First-principles data

Calculations on a Ga vacancy with added 3 H near the interface of amorphous SiO2 on amorphous InGaZnO4 (model 2) (at a depth of 2.4 Å in amorphous InGaZnO4 from interface 1) with TASK (remark: one site in one model; a metastable level in HSE06; the glass itself may hold the carrier; includes a wider rearrangement of the stack; an unsure charge correction; the same calculation in HSE06 missed its lab check) yield a (+4/+3) charge transition level above the VBM of amorphous InGaZnO4 of 0.77 eV and a (+3/+2) charge transition level above the VBM of amorphous InGaZnO4 of 0.09 eV.
With HISS, we obtain for an O-vacancy complex with 2 N in place of 2 neighboring O, near the interface between amorphous Al2O3 and the amorphous InGaZnO4 beneath it (at a depth of 2.4 Å in amorphous InGaZnO4 from interface 1) (remark: one site in one model; one charge is only metastable; the glass itself may hold the carrier; a nearby site is lower; a lower state of another sort isn't counted; the defect moves or rebonds away from this site; includes a wider rearrangement of the stack; the same calculation in HSE06 missed its lab check) a (+2/+1) charge transition level above the VBM of amorphous InGaZnO4 of 4.08 eV.